Mn2AlB2 MAB phase (100) surface, 5.8 Å thin film | DFT-PBE | density of states within about 0.2 eV of the Fermi level: 0.632 states/eV per atom | spin polarisation near the Fermi level: 17.61 % | largest spin moment on one atom: 2.567 μB
Ga1 S8 V4 (001) surface (#216), 9.7 Å thin film | DFT-PBE (remark: doubtful) | density of states within about 0.2 eV of the Fermi level: 0.297 states/eV per atom | spin polarisation near the Fermi level: -60.44 %
Co, (001) surface slab, approximately 12 Å thick, with Ni on the outermost Co sites | PW91 | density of states within about 0.2 eV of the Fermi level: 1.313 states/eV per atom | spin polarisation near the Fermi level: -75.64 % | largest spin moment on one atom: 1.673 μB
K, (001) film, about 8 Å thick, with Li for the outermost K | PW91 (remark: doubtful) | density of states within about 0.2 eV of the Fermi level: 0.887 states/eV per atom
Zr2Ir (I4/mcm), (101) surface, 10.6 Å film | DFT (LDA) | density of states within about 0.2 eV of the Fermi level: 1.111 states/eV per atom
Si2 Zr3, (100) surface slab, ca. 11 Å thick | DFT-r2SCAN | density of states within about 0.2 eV of the Fermi level: 0.887 states/eV per atom
Cd1 Hf1 (#129) | DFT-PBE | density of states within about 0.2 eV of the Fermi level: 0.567 states/eV per atom
trigonal BaSi2 (P-3m1), (11-20) surface, 10.1 Å film | DFT-PBE | density of states within about 0.2 eV of the Fermi level: 0.321 states/eV per atom
N3 Nb2 Ta1 (#38) | DFT-PBEsol | density of states within about 0.2 eV of the Fermi level: 0.088 states/eV per atom
Cu1 P3 Si2 (11-20) surface (#156), 5.6 Å thin film | DFT-PBE | density of states within about 0.2 eV of the Fermi level: 0.460 states/eV per atom
As1 Au1 Bi1 Br1 (#160), 2D form, 1-layer-thick film | PBE+D3(BJ) | density of states within about 0.2 eV of the Fermi level: 0.140 states/eV per atom
CaF2-type CoSi2 (311) surface, 9.6 Å thin film | DFT-PBEsol | density of states within about 0.2 eV of the Fermi level: 0.509 states/eV per atom
Hf2 S1 (#194) | DFT-PBEsol | density of states within about 0.2 eV of the Fermi level: 0.416 states/eV per atom
hcp Sc (#194) | DFT-PBEsol | density of states within about 0.2 eV of the Fermi level: 2.023 states/eV per atom | mean Fermi velocity: 2.260 10⁵ m/s
Ag1 Co1 V1 (100) surface (#44), 6.0 Å thin film | DFT-PBE (remark: doubtful) | density of states within about 0.2 eV of the Fermi level: 1.526 states/eV per atom
O5 Ru1 W1 (010) surface (#38), 5.9 Å thin film | DFT (LDA) | density of states within about 0.2 eV of the Fermi level: 0.474 states/eV per atom
B2 Co1 W2 (100) surface (#71), 9.5 Å thin film | DFT (LDA) | density of states within about 0.2 eV of the Fermi level: 0.476 states/eV per atom
Al1 C1 In1 O1 (11-20) surface (#156), 5.1 Å thin film | DFT-PBEsol | density of states within about 0.2 eV of the Fermi level: 0.327 states/eV per atom
Hg3 Li1 (0001) surface (#194), 4.8 Å thin film | LDA (VWN) (remark: doubtful) | density of states within about 0.2 eV of the Fermi level: 0.525 states/eV per atom
AgAuCuSn (P3m1) | DFT-PBEsol | density of states within about 0.2 eV of the Fermi level: 0.383 states/eV per atom | mean Fermi velocity: 9.215 10⁵ m/s
Cr1 Hf1 N3 Ti1 (110) surface (#107), 4.3 Å thin film | DFT (LDA) | density of states within about 0.2 eV of the Fermi level: 0.355 states/eV per atom | spin polarisation near the Fermi level: -20.88 % | largest spin moment on one atom: 1.610 μB
C3 Ta1 Ti1 W1 (11-20) surface (#156), 7.7 Å thin film | DFT-PBEsol | density of states within about 0.2 eV of the Fermi level: 0.500 states/eV per atom
C2 Ge1 Si2 Sn1 (#8) | r2SCAN+rVV10 | density of states within about 0.2 eV of the Fermi level: 0.054 states/eV per atom
B4 Re1 Th1 (010) surface (#65), 4.8 Å thin film | r2SCAN+SOC | density of states within about 0.2 eV of the Fermi level: 0.681 states/eV per atom